Calculated properties

bare Mo(110) surface relative to amorphous HfO2 with 6.7 OH nm⁻², initial uptake of tricarbonyl(cycloheptatriene)molybdenum with no inhibitor, at 10 Pa precursor by transition-state theory on rev-vdW-DF2//r2SCAN+rVV10 (no better than guessing on published processes) (remark: this method missed its lab check on sticking probabilities; first steps on ideal surfaces, not a film's selectivity; one patch of a glass that a learned potential made; the limits are for a further step that takes 1 s or no time; this approach missed its lab check on selectivity; uptake on HfO2 may be too low; uptake on Mo(110) may be too high) => minimum log10 ratio of the uptake rate on Mo(110) to that on HfO2 at 250 °C 13.5, minimum log10 ratio of the uptake rate on Mo(110) to that on HfO2 at 350 °C 12.4, upper limit of the log10 uptake-rate ratio Mo(110)/HfO2 at 250 °C 15.3, upper limit of the log10 uptake-rate ratio Mo(110)/HfO2 at 350 °C 13.9